Simulation summary

α-cristobalite SiO2(101) with 4.9 single silanols per nm², those unreacted O-H bonds that were held in place (5 per cell) around the step O-Hf(OMe)3* + H2S → O-Hf(OMe)2(SH)* + MeOH (earlier: Hf(OMe)4 monomer binds at O-H and loses OMe as MeOH), 1.6 nm² cell by finite-field PBEsol (remark: not checked against measurements; the product may have lower forms; each bond is taken as a local mode) -> sum of the infrared intensities of their stretching vibrations after the step, for light polarized along the surface normal 253 km/mol
hydroxyl-bearing (111) face of In2O3 (bixbyite structure) with 3.4 OH per nm² in bridging sites, those unreacted O-H bonds that were held in place (5 per cell) around the step O-H* + SiMe3(NMe2) → O-SiMe3* + HNMe2, 1.8 nm² cell by finite-field PBEsol (remark: not checked against measurements; each bond is taken as a local mode) -> total infrared stretching intensity before the reaction step, polarised perpendicular to the surface 80 km/mol
otherwise H-covered Si(110), those unreacted Si-H bonds that were held in place (6 per cell) around the step SnCl4(g) → SnCl3* + Cl* (at two bonded surface atoms (bare Si and bare Si)), 1.3 nm² cell by finite-field PBEsol (remark: not checked against measurements; the product may have lower forms; each bond is taken as a local mode) -> sum of the infrared intensities of their stretching vibrations after the step, for light polarized along the surface normal 16 km/mol
otherwise H-covered Ge(110), those unreacted Ge-H bonds that were held in place (8 per cell) around the step B2H6(g) → BH3* + BH3(g) (at two bonded surface atoms (bare Ge and bare Ge)), 1.4 nm² cell by finite-field PBEsol (remark: not checked against measurements; each bond is taken as a local mode) -> total infrared stretching intensity before the reaction step, polarised perpendicular to the surface 119 km/mol
OH/H-terminated GaAs(110) (one OH on each surface Ga, one H on each surface As), those unreacted O-H bonds that were held in place (2 per cell) around the step O-H* + SiMe3(NMe2) → O-SiMe3* + HNMe2, 1.4 nm² cell by finite-field PBEsol (remark: not checked against measurements; the product may have lower forms; each bond is taken as a local mode) -> sum of the infrared intensities of their stretching vibrations after the step, for light polarized along the surface normal 12 km/mol
OH-terminated α-Al2O3(0001) with 15.3 bridging OH nm⁻², those unreacted O-H bonds that were held in place (12 per cell) around the step O-H* + O-MoF5* → (O)2MoF4* + HF (earlier: MoF6 binds at O-H and loses F as HF), 1.4 nm² cell by finite-field PBEsol (remark: not checked against measurements; the product may have lower forms; each bond is taken as a local mode) -> sum of the infrared intensities of their stretching vibrations after the step, for light polarized along the surface normal 89 km/mol
OH-terminated amorphous InGaZnO4 (6.9 OH nm⁻²), those unreacted O-H bonds that were held in place (5 per cell) around the step O-Si(SiCl3)Cl2* + H2O → O-Si(SiCl3)Cl(OH)* + HCl (earlier: Si2Cl6 binds at O-H and loses Cl as HCl; SiCl3 = trichlorosilyl), 1.2 nm² cell by finite-field PBEsol (remark: not checked against measurements; one small patch, and a learned potential made the glass; another conformer than in r2SCAN+rVV10; each bond is taken as a local mode) -> total infrared stretching intensity before the reaction step, polarised perpendicular to the surface 102 km/mol
hydroxylated (-111) surface of monoclinic HfO2 with 2.3 terminal OH/nm² and 2.3 bridging OH/nm², those unreacted O-H bonds that were held in place (3 per cell) around the step O-H* + WF6 → O-WF5* + HF, 1.3 nm² cell by finite-field PBEsol (remark: not checked against measurements; other bonds also changed, which the equation doesn't show; each bond is taken as a local mode) -> total infrared stretching intensity before the reaction step, polarised perpendicular to the surface 62 km/mol